Task: estimate the PBE0-D3(BJ)//ωB97X-D3(BJ) result for the gas-phase reaction Hf(MeCp)2(CH3)2 + cyclo[NHSiH2NHSiH2] → Hf(cyclo[NSiH2NHSiH2])(MeCp)(CH3)2 + MeCpH (second reactant: a molecular model of a silazane ring of two Si; surface modeled: silicon nitride; MeCpH: 1-methylcyclopentadiene) (remark: not checked against measurements; a structure keeps a stray imaginary mode).
Answer: activation enthalpy at 298 K relative to the separated reactants on the singlet surface 107.7 kJ mol⁻¹

Task: estimate the CCSD(T)//PBE0-D3(BJ) result for the gas-phase reaction Si(CH3)3(N(C(CH3)(NCH3))(CH3)) → Si(CH2)(CH3)(N(C(CH3)(NCH3))(CH3)) + CH4 (remark: the same calculation in ωB97M-V missed its lab check on main-group barriers).
Answer: enthalpy of activation at 298 K for a single step 329.6 kJ mol⁻¹

Q: What does PW6B95-D3(BJ)//ωB97X-D3(BJ) give for the gas-phase reaction Si(CH3)3(N(CH3)2) + SiH(OSiH3)3 → SiH(CH3)3 + Si(OSiH3)3(N(CH3)2) (second reactant: a molecular model of a hydride; surface modeled: silica) (remark: not checked against measurements)?
A: The activation enthalpy at 298 K relative to the separated reactants on the singlet surface is 88.6 kJ mol⁻¹.

Q: What does ωB97M-V//ωB97X-D3(BJ) give for the gas-phase protolysis Co(acac)2 + HCl → Co(acac)Cl + Hacac (Hacac: acetylacetone (enol), acac: acetylacetonate) (remark: this method missed its lab check on activation energies; the saddle lies below the separated products)?
A: The ΔH‡ for the quartet channel at T = 298 K referenced to the isolated reactants is 4.6 kJ mol⁻¹.

Task: estimate the PBE0-D3(BJ) result for the gas-phase reaction Al(N(CH3)2)2(MeCp) → AlH(N(CH3)2)2 + cyclo[C(CH2)CHCHCHCH] (remark: the same calculation in ωB97M-V missed its lab check on main-group barriers; a bond opens before this saddle, over an unknown barrier).
Answer: enthalpy of activation at 298 K for a single step 201.8 kJ mol⁻¹ and activation entropy at 298 K and 1 bar (one step) -1 J/(mol K)

Task: estimate the r2SCAN-D4//PBE0-D3(BJ) result for the gas-phase reaction Sc(N(CH3)2)3 → ScH(N(CH3)2)2 + CH3NCH2 (remark: the same calculation in ωB97M-V missed its lab check on main-group barriers; the saddle lies below the separated products).
Answer: enthalpy of activation at 298 K for a single step 106.3 kJ mol⁻¹

Q: What does ωB97M-V//ωB97X-D3(BJ) give for the gas-phase reaction Al(CH3)3 + Si(OH)(OSiH3)3 → Al(OSi(OSiH3)3)(CH3)2 + CH4 (second reactant: a molecular model of a lone silanol; surface modeled: silica) (remark: not checked against measurements)?
A: The activation enthalpy at 298 K relative to the separated reactants on the singlet surface is -30.4 kJ mol⁻¹.

Task: estimate the r2SCAN+rVV10//PBE0-D3(BJ) result for the gas-phase reaction Si(CH3)3(OC(CH3)(CHC(CH3)(O))) → Hacac + Si(CH2)(CH3)2 (Hacac: acetylacetone (enol)) (remark: the same calculation in ωB97M-V missed its lab check on main-group barriers).
Answer: enthalpy of activation at 298 K for a single step 289.7 kJ mol⁻¹

Q: What does ωB97M(2)//PBE0-D3(BJ) give for the gas-phase reaction PH2(hmds) → PH + SiMe3(NHSiMe3) (hmds: bis(trimethylsilyl)amido) (remark: not checked against measurements; the products need a change of spin)?
A: The ΔH‡ (298 K), one step is 227.2 kJ mol⁻¹.

Q: What does r2SCAN-D4//PBE0-D3(BJ) give for the gas-phase reaction MoCpH(CO)3 + NH3 → MoCp(NH2)(CO)3 + H2 (remark: not checked against measurements; the barrier from the reactants' complex may be much higher)?
A: The ΔH^‡ at 298 K for one step, referenced to isolated reactants is 260.8 kJ mol⁻¹.

Task: estimate the optB88-vdW//PBE0-D3(BJ) result for the gas-phase reaction Al(EtCp)Cl2 → Al(CH3)Cl2 + cyclo[C(CH2)CHCHCHCH] (remark: the same calculation in ωB97M-V missed its lab check on main-group barriers; a bond opens before this saddle, over an unknown barrier).
Answer: enthalpy of activation at 298 K for a single step 169.1 kJ mol⁻¹

Q: What does r2SCAN+rVV10//PBE0-D3(BJ) give for the gas-phase reaction Al(CH3)BrCl → AlCl + CH3Br (remark: the same calculation in ωB97M-V missed its lab check on main-group barriers)?
A: The enthalpy of activation at 298 K for a single step is 399.1 kJ mol⁻¹.

Task: estimate the CCSD(T)//PBE0-D3(BJ) result for the gas-phase reaction CoCp2 → Co + [CH]1[CH][CH][CH]([CH]2[CH][CH][CH][CH]2)[CH]1 (remark: the same calculation in ωB97M-V missed its lab check on main-group barriers; the saddle lies below the separated products; a large T1 diagnostic; a ground state's spin is unsure; a bond opens before this saddle, over an unknown barrier; the products need a change of spin).
Answer: enthalpy of activation at 298 K for a single step 287.6 kJ mol⁻¹

Q: What does r2SCAN-D4//PBE0-D3(BJ) give for the gas-phase reaction SiMe3(NMe2) + NH3 → SiMe3(NH2) + HNMe2 (remark: not checked against measurements; the barrier from the reactants' complex may be much higher)?
A: The ΔH^‡ at 298 K for one step, referenced to isolated reactants is 121.8 kJ mol⁻¹.

Task: estimate the ωB97M(2)//PBE0-D3(BJ) result for the gas-phase reaction SiMe3(OMe) + H2O → SiMe3(OH) + MeOH (remark: not checked against measurements; the barrier from the reactants' complex may be much higher).
Answer: ΔH^‡ at 298 K for one step, referenced to isolated reactants 124.4 kJ mol⁻¹

Q: What does CCSD(T)//PBE0-D3(BJ) give for the gas-phase reaction SeF2 + NH3 → SeF(NH2) + HF (remark: not checked against measurements; the barrier from the reactants' complex may be much higher)?
A: The ΔH^‡ at 298 K for one step, referenced to isolated reactants is 98.7 kJ mol⁻¹.

Q: What does ωB97M-V//ωB97X-D3(BJ) give for the gas-phase protolysis NiCp2 + HCl → NiCpCl + CpH (remark: this method missed its lab check on activation energies; part of the path wasn't followed, so the barrier may be higher)?
A: The activation enthalpy ΔH‡ at 298 K for the triplet pathway from isolated reactants is 53.9 kJ mol⁻¹.

Task: estimate the CCSD(T)//PBE0-D3(BJ) result for the gas-phase reaction InEt3 + HF → InEt2F + C2H6 (remark: not checked against measurements; the reactants first form a complex; the barrier from the reactants' complex may be much higher).
Answer: ΔH^‡ at 298 K for one step, referenced to isolated reactants 3.3 kJ mol⁻¹

Q: What does ωB97M(2)//PBE0-D3(BJ) give for the gas-phase reaction Ga(OtBu)3 + H2O → Ga(OH)(OtBu)2 + tBuOH (remark: not checked against measurements; the saddle lies below the separated products; the reactants first form a complex; the barrier from the reactants' complex may be much higher)?
A: The ΔH^‡ at 298 K for one step, referenced to isolated reactants is -31.0 kJ mol⁻¹.

Task: estimate the ωB97M(2)//ωB97M-V result for the gas-phase reaction BiBr3 + H2O → BiBr2(OH) + HBr (remark: not checked against measurements; the saddle lies below the separated products; the barrier from the reactants' complex may be much higher).
Answer: ΔH^‡ at 298 K for one step, referenced to isolated reactants 55.0 kJ mol⁻¹

Task: estimate the ωB97M(2)//PBE0-D3(BJ) result for the gas-phase reaction W(NtBu)2H(NMe2) → W(NtBu)2 + HNMe2 (remark: not checked against measurements; the saddle lies below the separated products).
Answer: ΔH‡ (298 K), one step 215.2 kJ mol⁻¹

Q: What does r2SCAN-D4//PBE0-D3(BJ) give for the gas-phase reaction Sc(OEt)3 → Sc(OH)(OEt)2 + C2H4 (remark: not checked against measurements)?
A: The ΔH‡ (298 K), one step is 262.4 kJ mol⁻¹.

Task: estimate the PBE0-D3(BJ) result for the gas-phase reaction P(NEt2)3 → PH(NEt2)2 + EtN=CHMe (remark: not checked against measurements).
Answer: ΔH‡ (298 K), one step 243.9 kJ mol⁻¹ and entropy of activation at 298 K and 1 bar (one step) 2 J/(mol K)

Task: estimate the ωB97M(2)//PBE0-D3(BJ) result for the gas-phase reaction BiH2(OH) → BiH + H2O (remark: not checked against measurements; the products need a change of spin).
Answer: ΔH‡ (298 K), one step 156.3 kJ mol⁻¹

Q: What does PBE0-D3(BJ) give for the gas-phase reaction BiH2(CF3) → BiH + CHF3 (remark: not checked against measurements; the products need a change of spin)?
A: The ΔH‡ (298 K), one step is 159.5 kJ mol⁻¹ and the entropy of activation at 298 K and 1 bar (one step) is 4 J/(mol K).

Task: estimate the PBE0-D3(BJ) result for the gas-phase reaction InMe2(NiPr2) → InMe2(NHiPr) + propene (remark: not checked against measurements).
Answer: ΔH‡ (298 K), one step 260.0 kJ mol⁻¹ and entropy of activation at 298 K and 1 bar (one step) 0 J/(mol K)

Q: What does r2SCAN-D4//PBE0-D3(BJ) give for the gas-phase reaction Al(CH3CH(CH2)CH3)2Cl → Al(CH3CH(CH2)CH3)(CH3)Cl + CH3CHCH2 (remark: the same calculation in ωB97M-V missed its lab check on main-group barriers)?
A: The enthalpy of activation at 298 K for a single step is 125.9 kJ mol⁻¹.

Task: estimate the ωB97M-V//PBE0-D3(BJ) result for the gas-phase reaction Sn(NHMe)4 → SnH(NHMe)3 + HN=CH2 (remark: not checked against measurements).
Answer: ΔH‡ (298 K), one step 232.4 kJ mol⁻¹, one-step free-energy barrier, ΔG‡, at T = 298 K and p = 1 bar 235 kJ mol⁻¹, one-step free-energy barrier, ΔG‡, at T = 500 K and p = 1 bar 235 kJ mol⁻¹ and one-step free-energy barrier, ΔG‡, at T = 700 K and p = 1 bar 235 kJ mol⁻¹

Q: What does CCSD(T)//PBE0-D3(BJ) give for the gas-phase reaction MoF6 + SiH4 → MoHF5 + SiH3F (remark: not checked against measurements)?
A: The ΔH^‡ at 298 K for one step, referenced to isolated reactants is 93.3 kJ mol⁻¹.

Q: What does PBE0-D3(BJ) give for the gas-phase reaction LaI3 + H2O → LaI2(OH) + HI (remark: not checked against measurements; the saddle lies below the separated products; the reactants first form a complex; the barrier from the reactants' complex may be much higher)?
A: The ΔH^‡ at 298 K for one step, referenced to isolated reactants is -4.6 kJ mol⁻¹ and the ΔS^‡ of the elementary step at 298 K and 1 bar, vs. separated reactants is -125 J/(mol K).

Task: estimate the ωB97M(2)//PBE0-D3(BJ) result for the gas-phase reaction B(OiPr)3 + H2O → B(OH)(OiPr)2 + iPrOH (remark: not checked against measurements; the barrier from the reactants' complex may be much higher).
Answer: ΔH^‡ at 298 K for one step, referenced to isolated reactants 94.0 kJ mol⁻¹

Q: What does PBE0-D3(BJ)//ωB97M-V give for the gas-phase reaction AlMe2(NEtMe) → AlMe2(NHMe) + C2H4 (remark: not checked against measurements)?
A: The ΔH‡ (298 K), one step is 288.0 kJ mol⁻¹.